Computed values

substitutional Cu at a lattice site 2.2 Å below the stepped Rh(211) surface
functional: RPBE on rescaled rev-vdW-DF2 geometries
remark: the same calculation in rev-vdW-DF2 missed its lab check on pure metals
E_sub (Cu replacing Rh, solid Cu and Rh as references): 0.11 eV
energy of segregation from the corresponding site 4.5 Å deep to this site (negative if favorable): -0.26 eV

cubic CoSi (P2₁3, no. 198), free-standing (100) slab, 1.1 nm thick,, 20 atomic layers, both faces Co/Si-terminated and cut 0.87 Å above the next Co/Si layer, with 5.2 H atoms/nm² adsorbed in an ordered layer on the top face
functional: r2SCAN
remark: magnetic here, unlike the bulk, perhaps spuriously; functionals differ widely on its moments
largest local magnetic moment on any atom: 1.15 Bohr magnetons
lowest site magnetic moment (largest moment taken as positive): -0.30 Bohr magnetons
summed site magnetic moments Σm_i per 21-atom cell: 3.44 Bohr magnetons

monolayer WS₂ with an adsorbed Ta_4 cluster, unreacted with the surface
functional: rev-vdW-DF2
remark: the same calculation in r2SCAN+rVV10 missed its lab check; rests on an intact structure that is metastable against reacting with the surface
energy of the heaped or upright form less the flat-lying form: -1.30 eV

gaseous ZrCl4(OMe2), name: tetrachloro(dimethyl ether)zirconium
functional: ωB97M-V//ωB97X-D3(BJ)
ΔE_relax (cation, neutral geometry → cation geometry): -1.16 eV
change in anion energy upon geometry optimization from the neutral structure: -0.45 eV

monoclinic ZrO₂, W interstitial (Wᵢ), with the pure elements as reservoirs
functional: rev-vdW-DF2 with HSE06 band edges
remark: a lower state may be missing; not checked against measurements
formation energy ΔE_f with the Fermi level at the center of the bandgap: 3.71 eV
most stable charge state with the Fermi level at midgap: 3 e

m-HfO₂, S–H defect pair (S_O–Hᵢ), charge +3, at a 3-fold site of O, C1 symmetry
functional: RPBE at r2SCAN's lattice
H–O bond length at the defect: 0.983 Å
d(H···O) from the defect H to the closest acceptor it faces: 1.915 Å
S–O bond length at the defect: 1.718 Å

Yb-doped polar orthorhombic ZrO₂ (Pca2₁) with Yb on 6.25% of cation sites and charge-compensating vacancies on 1.56% of O sites, stress-free, one quasi-random Zr30Yb2O63 cell, lowest unconstrained path found for polarization reversal in 32 formula units
functional: HSE06 on r2SCAN+rVV10 geometries
remark: 4f levels left out
computed bandgap energy (at the transition state): 5.30 eV

SiHCl3 adsorbed on Mo(111)
functional: optB88-vdW//rev-vdW-DF2
remark: the same calculation in rev-vdW-DF2 missed its lab check on binding energies; some starts fell apart, so it may be short-lived
harmonic ΔG_ads at 200 °C, 10 Pa: 0.38 eV
harmonic ΔG_ads at 300 °C, 10 Pa: 0.61 eV
harmonic ΔG_ads at 400 °C, 10 Pa: 0.84 eV

Si-C cleavage by HF₂⁻(aq) in Si(OH)₃-C(SiH₃)₃ (cluster model for SiC or SiCO), 3 further explicit waters, etchant at 1 mol/L, associative path
functional: PBE0-D3(BJ)/SMD//B3LYP-D4
remark: this method missed its lab check; the change with temperature is unreliable
log₁₀(k_TST/s⁻¹) per bond (80 °C, [etchant] = 1 M): -0.8

an isolated pair of neutral In and Sn atoms, lowest electronic state found, relative to the separate atoms
functional: scalar-relativistic Hartree-Fock
remark: not checked against measurements
interaction potential at an internuclear distance of 2.4 Å: -0.227 eV

O vacancy complexed with added nitrogen near the interface of a HfO₂ film with its Si(001) substrate, 0.3 Å into the amorphous HfO2 from interface 1, the upper (001) face of Si against HfO2
functional: HSE06
remark: one site in one model
net magnetic moment (spin only) in charge state +1: 0.00 Bohr magnetons
shortest bond length of the N atom, to Si, charge state +1: 1.751 Å
intrinsic atomic orbital charge, N atom, q = +1: -1.04 e

SiC (polytype 4H, P63mc) with 3.8×10²⁰ cm⁻³ of Sb impurities at 0.781% occupancy of the Si sublattice, periodic array of neutral dopants, site beside 4 C (hexagonal), at the undoped r2SCAN lattice, site symmetry 3m
functional: r2SCAN
remark: not checked against measurements; another form is close in energy, and other methods may prefer it
stress-free strain along c: 0.124 %
stress-free strain perpendicular to c: 0.117 %
relative change in lattice parameter per unit dopant concentration: 3.16 Å³
computed lattice-strain contribution to the doping-induced band gap change: 0.000 eV